Calculated properties

Task: estimate the r²SCAN with HSE06 band edges result for aluminum on the germanium site (Al_{Ge}) in LiNbO3-type zinc metagermanate in R3c, rhombohedral (remark: further charges may be stable).
Answer: trap level Et − Ev (0/−1) 0.73 eV and trap depth Ec − Et (0/−1) 2.94 eV

Q: What does HSE06 give for BGO (110) in I-43d, cubic (outermost layer O, subsurface half a layer of Bi, O and Ge, from the bulk band edges)?
A: The CBM depth below vacuum is 2.38 eV.

Task: estimate the r2SCAN result for the (001) surface of TaNb4C5 in Immm (ending in half a plane of TaC over NbC).
Answer: vertical relaxation of surface tantalum (negative towards the centre of the slab) -0.27 Å and vertical relaxation of surface carbon (negative towards the centre of the slab) -0.04 Å

Task: estimate the r2SCAN result for Agᵢ migration in silicon carbide in P6₃mc, hexagonal (4H, q = +1).
Answer: energy barrier for migration within the (0 0 1) plane 0.45 eV and upper limit of the migration energy for three-dimensional diffusion 1.34 eV

Q: What does DD-RSH-CAM give for hydrogen at an interstitial site (Hᵢ) in BaHf₂O₅ in C2/m, monoclinic?
A: The trap level Et − Ev (+1/−1) is 4.85 eV and the trap depth Ec − Et (+1/−1) is 1.65 eV.

Q: What does r²SCAN with HSE06 band edges give for Rb on Sm's site in RbSmMo2O8 in Pbcn (remark: further charges may be stable)?
A: The ZPL (e⁻ capture at q = -1) is 2.74 eV, the Franck–Condon relaxation energy on electron trapping by the -1 charge state is 1.49 eV, the mean phonon energy Eph for capture of an electron by the -1 charge state is 59 meV, the S (Huang–Rhys, lower bound) for e⁻ capture at q = -1 is 25.2, the classical barrier for nonradiative electron capture in the -1 charge state is 0.27 eV and the emission peak energy for radiative electron capture in charge state -1 is 1.26 eV.

Task: estimate the r²SCAN with HSE06 band edges result for holmium on the magnesium site (Ho_{Mg}) in CsMgH₃ in R-3m, rhombohedral (site 6c at 0 0 0.38, in equilibrium with the phases into which the crystal would decompose) (remark: further charges may be stable).
Answer: E_form at the VBM (q = +1) -1.07 eV

Task: estimate the HSE06 result for neodymium orthoborate (100) in Pnma, orthorhombic (outermost layer BO₃, subsurface Nd, from the bulk band edges) (remark: 4f levels left out).
Answer: CBM depth below vacuum 0.75 eV

Q: What does r2SCAN give for juangodoyite Na₂Cu(CO₃)₂ (001) in P2₁/c, monoclinic (outermost layer NaO, subsurface CO)?
A: The surface formation energy is 0.43 J/m^2.

Task: estimate the r²SCAN+rVV10 with HSE06 band edges result for gadolinium on the sodium site (Gd_{Na}) in NaBr·2H₂O in P2₁/c, monoclinic (in the growth that favours it most) (remark: further charges may be stable).
Answer: formation energy ΔEf with the Fermi level at the center of the bandgap 3.60 eV

Q: What does HSE06 give for Sr₃Cu₂O₅ (001) in Immm, orthorhombic (outermost layer O, subsurface Sr, from the bulk band edges)?
A: The E_vac − E_VBM is 3.99 eV.

Task: estimate the r²SCAN+rVV10 result for the (010) surface of Au3F8 in P21/c (ending in F over Au, from the bulk band edges).
Answer: E_vac − E_VBM 8.40 eV